Si2PF11 (space group #156) was studied in the Bethe-Salpeter equation for an X-ray absorption spectrum (on r2SCAN's bands), where its Bethe–Salpeter P 1s photoabsorption cross section at the lowest-energy peak equals 1.302 Mb.